Calculated properties

Calculations on AlMe2Cl adsorbed on amorphous Ta2O5 with 4.7 OH per nm² (adsorbed as the whole molecule, 0.79 per square nanometre) with r2SCAN+rVV10 (remark: not checked against measurements; one small patch, and a learned potential made the glass; the surface is metastable, as it has a lower form) yield an adsorption energy (against half a free [AlMe2Cl]2 molecule) of -1.42 eV.
Calculations on the reaction Al-N + H2O → Al-OH + H-N of one molecule with one Al-N bond in amorphous Al3O3N network (local environment of one typical 1.82 Å bond: 2 O and 2 N around the attacked Al, 4 Al around the leaving N, whose remaining bonds make 106°, 115° and 127° with that bond) with r2SCAN+rVV10 (remark: a learned potential made the glass) yield a calculated gap of the cell at Γ (before the molecule comes) of 3.90 eV and a calculated gap of the cell at Γ (with the molecule beside it, before it reacts) of 3.42 eV.
Calculations on a supported Bi_4 cluster on bare θ-TaN(0001), Ta-terminated (lowest-energy structure found, unreacted with the surface) with r2SCAN+rVV10 (remark: this method missed its lab check; a larger cell may hold a lower, longer shape; the program warned about an electronic state; the slab's magnetism may be an artefact) yield a binding energy per atom against isolated adatoms (positive if bound) of -0.09 eV, an energy to detach one atom as an isolated adatom of -0.19 eV, a binding energy per atom against free atoms (positive if bound) of 4.59 eV and an energy to split into adsorbed clusters of 2 and 2 atoms of 0.27 eV.
With PBEsol on rescaled r2SCAN geometries, we obtain for an added chlorine atom in amorphous Ti42Si8N50 (averaged over cells, 50% occupancy of the most stable site in equilibrium with ideal Cl2 gas) (remark: not checked against measurements; a most stable site has a host atom moved to another place, and a lower one may have been missed; the glass itself settled at a site, which makes this unsure; a site's energy may be too low, if the glass itself settled; a learned potential made the glass) a log10 of the gas pressure in bar (25 °C) of -54.8, a log10 of the gas pressure in bar (100 °C) of -42.0 and a log10 of the gas pressure in bar (400 °C) of -19.3.
With scalar-relativistic Hartree-Fock, we obtain for an isolated system of one neutral magnesium atom and one neutral antimony atom (head-on approach along the lowest potential curve found, at the stated c.m. energy) (remark: not checked against measurements) a distance of closest approach (at 1000 eV) of 0.528 Å.
Calculations on an F atom (bonded to Cl; one of 2 alike) of intact adsorbed ClF3 on a-HfO2 functionalized with OH at 6.7 groups/nm² (adsorbed at a surface density of 0.84 × 10¹⁴ per cm²) with r2SCAN ΔSCF on r2SCAN+rVV10 geometries (remark: its lab check passed, but had no case like this; one small patch, and a learned potential made the glass; at best metastable, as a reacted form is lower; less sure, as electrons probably drifted into a level that the hole pulls down) yield a core-level F 1s binding energy (from the vacuum level of the adsorbate-free surface, calibrated to one measured line) of 688.56 eV.
Calculations on cobalt interstitial in amorphous CaMgSi2O6 (charge state 0, averaged over cells) with HSE06 on r2SCAN geometries (remark: not checked against measurements; a learned potential made the glass; charge or spin leaves the guest in some cells; an electronic state is unsure) yield a barrier to migrate 10 Å from its lowest site of 2.32 eV.
With ωB97M-V without VV10//ωB97X-D3(BJ), we obtain for gaseous InCl3(NHMe2) (name: trichloro(dimethylamine)indium) (remark: not checked against measurements) a mean static electronic polarizability of 16.5 Å³.
Calculations on substitutional Pt on the Hf site (Pt_Hf) in hafnium zirconate in Pc (spin magnetic moments of 1 and 0 μB in charge states -1 and -2, respectively, metastable in charge state -2) with DFT-r2SCAN (remark: the host also self-traps holes; such barriers missed their lab check, and real ones can be far lower) yield a classical capture barrier from the configuration-coordinate curves (hole capture at charge -2) of 0.48 eV and a Marcus capture barrier (hole capture at charge -2) of 0.19 eV.
With DFT-r2SCAN, we obtain for Ta solute atom at the [001] symmetric tilt Σ5 (210) grain boundary in face-centred cubic Cu (solute on the Cu site 1.7 Å away from the interface plane, boundary area of 0.86 nm² per solute atom) (remark: this method missed its lab check) a segregation energy from a substitutional site in bulk Cu (negative if bound) of -0.55 eV.
Calculations on the surface reaction CO2_ads → CO_ads + O_ads on CoSi2(110), Co/Si termination with RPBE//rev-vdW-DF2 (remark: not checked against measurements) yield a reaction energy (each species adsorbed separately) of -1.85 eV.
With r2SCAN+rVV10//rev-vdW-DF2, we obtain for the reaction PF2O* → PF2* + O* on Ir(111) (remark: not checked against measurements) a reaction energy (each species adsorbed separately) of 0.48 eV.
With DFT-r2SCAN, we obtain for an unsupported (111) film with a thickness of 3.11 nm, made of nickel disilicide in Fm-3m (atomic layers: 30, termination: Si on Ni (both faces), unrelaxed first interlayer spacing: 0.78 Å, temperature: 300 K, current direction: [10-1]) (remark: not checked against measurements) a ballistic conductance per width (Fermi level shifted by -0.2 eV) of 16.3 G₀/nm, a ballistic conductance per width (Fermi level shifted by -0.1 eV) of 17.8 G₀/nm, a ballistic conductance per width (Fermi level shifted by +0.1 eV) of 19.2 G₀/nm and a ballistic conductance per width (Fermi level shifted by +0.2 eV) of 20.4 G₀/nm.
Calculations on the band of the Ge-Cl stretch of Cl bonded to Ge (one mode per cell) at the reacting site before the step GeH4(g) + Cl* → GeH3* + HCl(g) (at a surface Ge atom next to Si) on Cl-terminated Si(001)-(2×1) (cell covering 2.4 square nanometres) with rev-vdW-DF2 yield a mean length of the stretching bonds of 2.183 Å.
Calculations on the reaction Ti(NMe2)4 → C8H23N4Ti* + H* (by C-H scission; Ti(NMe2)4 = tetrakis(dimethylamido)titanium) at a full inhibitor layer of aniline (bound by aniline → C6H6N* + ½ H2; 1.9 per nm²), less one molecule per cell, on bare Ru(0001) surface (1.57 nm² surface unit cell, gas-phase pressure of 10 Pa) with transition-state theory on r2SCAN+rVV10 (remark: not checked against measurements; with estimated vibrations) yield a Arrhenius activation energy of the reaction from the adsorbed state (250 °C) of 0.44 eV, a log10 of the prefactor of the reaction from the adsorbed state in s⁻¹ (250 °C) of 13.1, a log10 of the rate constant of the reaction from the adsorbed state in s⁻¹ (250 °C) of 8.8, a log10 of the reverse rate constant in s⁻¹ (250 °C) of 3.1 and a log10 of the reaction probability per collision (250 °C) of 0.0.
Calculations on a Zn atom (bonded to 4 O; 2.50 Å from the defect) at interstitial H (charge -1; as a hydroxyl; nearest metals Zn at 2.5 Å, In at 2.6 Å, Zn at 2.6 Å, In at 3.0 Å and Zn at 3.0 Å) in amorphous InGaZnO4 of low density (4.75 g/cm³) with DFT-r2SCAN (remark: such values missed their lab check; a learned potential made the glass; it may ionize in a larger cell; metals trap two of the electrons, and in HSE06 such forms are almost never as stable as charge +1) yield a quadrupole coupling C_Q of ⁶⁷Zn of -34.0 MHz and a field-gradient asymmetry η of 0.32.
Calculations on the reaction MoHCp(CO)3(g) + 3/4 CH3OH(g) → Mo(s) + CpH(g) + 3/8 CH2CHCCH(g) + 3/2 CO2(g) + 3/4 HCHO(g) with RPBE//rev-vdW-DF2 (remark: this method missed its lab check, putting depositions too far uphill) yield an electronic reaction energy of 0.82 eV, a reaction free energy with each gas at 1 bar (200 °C) of -0.41 eV, a reaction free energy with each gas at 1 bar (300 °C) of -0.66 eV and a reaction free energy with each gas at 1 bar (400 °C) of -0.90 eV.
Calculations on an adlayer of atomic C on W(110) (1.14 nm² cell) with optB88-vdW//rev-vdW-DF2 yield a mean formation energy per adsorbate (0.9 per nm², against CH4(g) and H2(g)) of 0.80 eV and a mean formation energy per adsorbate (3.5 per nm², against CH4(g) and H2(g)) of 0.76 eV.
With LC-ωPBE-D3(BJ)/SMD//B3LYP-D4 with no outer waters and a literature proton hydration energy, we obtain for the acid ionization CH3N4⁺(aq) ⇌ H⁺(aq) + CH2N4(aq) (ligand, in any protonation state: tetrazolate) (remark: the same calculation in ωB97M-V/SMD missed its lab check; the method's mean absolute error on like measurements is 3.8 log units) a pKa at 25 °C of -4.4.
Calculations on the reaction Si-C + H2O → Si-OH + H-C of one molecule with one Si-C bond in amorphous SiBCN with 8% H (modelled as Si28B24N54C8H10) (at one 1.9 Å bond picked as typical, with the attacked Si bonded to 2 N and 2 C, and the leaving C to 2 B and 2 Si at angles of 95°, 115° and 130° to the bond, at the transition state) with r2SCAN+rVV10 (remark: the glass is a bond-switching model; other bonds change too; the attacked bond doesn't fully break) yield a Bader charge of the attacked Si of 2.94 e, a Bader charge of the leaving C of -2.42 e, a Bader charge of the molecule's O of -1.41 e and a Bader charge of the transferred H of 0.36 e.
With transition-state theory on RPBE with r2SCAN+rVV10's prefactor, we obtain for a single Ag adatom on TiN(111), with a full layer of O in the places of the next N (remark: the same calculation in r2SCAN+rVV10 missed its lab check on barriers; an idealized termination; only a scale, as the barrier is under 3 kT) a rate per path of hopping in the easiest direction (25 °C) of 3.2e+11 s⁻¹, a rate per path of hopping in the easiest direction (100 °C) of 4.1e+11 s⁻¹, a rate per path of hopping in the easiest direction (250 °C) of 5.5e+11 s⁻¹ and a rate per path of hopping in the easiest direction (400 °C) of 6.4e+11 s⁻¹.
With transition-state theory on rev-vdW-DF2//r2SCAN+rVV10, we obtain for the reaction Si-H* + aniline → Si-NHPh* + H2 on β-Si3N4(0001) with 6.0 Si-H and 6.0 NH per nm² (1.50 nm² cell, gas at 10 Pa) (remark: this method missed its lab check on sticking probabilities) a log10 of the net rate per site in s⁻¹, ignoring competing reactions (150 °C) of -20.1, a log10 of the net rate per site in s⁻¹, ignoring competing reactions (250 °C) of -16.3, a log10 of the net rate per site in s⁻¹, ignoring competing reactions (350 °C) of -13.8 and a log10 of the net rate per site in s⁻¹, ignoring competing reactions (450 °C) of -11.9.
Calculations on an O atom (bonded to 4 In; 2.93 Å from the defect) at interstitial H (charge -1; as H on metal; nearest metals In at 2.0 Å, In at 2.0 Å, In at 2.6 Å, In at 2.8 Å and In at 3.4 Å) in amorphous form of In2O3 with HSE06 on r2SCAN geometries (remark: such values missed their lab check; a learned potential made the glass; usually not the lowest form at this charge) yield a quadrupole coupling C_Q of ¹⁷O of -2.50 MHz.
With DFT-r2SCAN, we obtain for a Ga atom (bonded to 4 O; 3.01 Å from the defect) at interstitial H (charge +1; as a hydroxyl; nearest metals Ga at 2.4 Å, Zn at 2.5 Å, Ga at 2.7 Å, Ga at 2.8 Å and Zn at 2.8 Å) in amorphous Ga-Zn oxide (Ga:Zn = 2:1) (remark: not checked against measurements; a learned potential made the glass; without the cell's charged background, about 0.2 eV higher per unit of positive charge; with the core hole its sign may differ) an initial-state Ga 1s binding-energy shift (relative to its element's mean in the defect-free film) of 0.14 eV and an initial-state Ga 1s binding-energy shift (relative to the same atom without the defect) of 0.08 eV.